Computed values

| Formula | Space group | Theory | Remark | Result |
|---|---|---|---|---|
| BaLaGaTcO<sub>6</sub> | R3 | HSE06 | - | ΔH<sub>f</sub> -2.48 eV per atom |
| Cu<sub>3</sub>AsTe<sub>4</sub>(1 1 0) slab | I-42m | r2SCAN+rVV10 | - | surface energy per unit area 0.46 J m-2 |
| MgHfZn<sub>2</sub> | P3 | r2SCAN | the magnetic order is undecided | net spin moment 0.00 μB/atom |
| ScAlP | P3m1 | r2SCAN+rVV10 | - | theoretical density 2.70 g/cm^3; E<sub>compound</sub> − E<sub>competing</sub> phases 440 meV/atom; cohesive energy E<sub>c</sub> 4.53 eV per atom; total DOS at the Fermi energy 0.32 per eV per atom |
| Zn3HfPN5 | Pna21 | r2SCAN+rVV10 | - | theoretical density 6.89 g/cm^3; E<sub>compound</sub> − E<sub>competing</sub> phases 30 meV/atom; cohesive energy E<sub>c</sub> 4.75 eV per atom |
| Ag2RhSiSe5 | C2/m | r2SCAN+rVV10 | - | volume per atom 23.0 A^3/atom |
| Ca<sub>3</sub>RhBi<sub>3</sub> | R3c | r2SCAN | - | theoretical density 7.14 g/cm^3; E<sub>compound</sub> − E<sub>competing</sub> phases 178 meV/atom; cohesive energy E<sub>c</sub> 3.30 eV per atom; total DOS at the Fermi energy 0.27 per eV per atom |
| CuNi2PtO5 | P2/m | r2SCAN+U | - | largest atomic magnetic moment 1.68 Bohr magnetons; magnetization 0.00 T; lowest energy among non-FM spin configurations, referenced to FM -37 meV per magnetic atom |